- low-cristobalite SiO2(101) with 4.9 single silanol groups per square nanometre, reaction In-O-H* + Hf(NMe2)4 → In-O-Hf(NMe2)3* + HNMe2 (next cycle's ligand exchange; following O-H* + InMe3 → O-InMe2* + CH4 and then O-InMe2* + H2O → O-InMe(OH)* + CH4 and then O-InMe(OH)* + H2O → O-In(OH)2* + CH4; the grafted In is bonded to one O and one OH of the surface), 1.63 nm² surface cell: ωB97M-V//r2SCAN+rVV10 (remark: r2SCAN+rVV10 missed its lab check on barriers; a barrierless path may exist; a lower path may exist) ΔE‡ (from the adsorbed state) 0.62 eV, ETS relative to separated reactants -1.75 eV, reverse activation energy from the adsorbed products 1.15 eV, overall activation energy, largest rise from any state to a later one, with desorption included 1.50 eV
- slab of Si(110) whose top-layer atoms are each capped with one H, etch step (*Si)(*SiH)SiF2 + HF(g) + HF(g) → (*SiH)SiF3 + *SiH + HF(g) (HF breaking the Si-Si back bond, with a second HF as the proton's relay; once the site has reacted with 1 HF), 1.25 nm² surface cell: RPBE//r2SCAN+rVV10 (remark: r2SCAN+rVV10 missed its lab check on barriers; a higher saddle may lie on the way) barrier height ΔE‡ above the adsorbed pre-reaction complex 1.53 eV, TS energy relative to isolated reactants 1.23 eV, reverse barrier from an intermediate 3.13 eV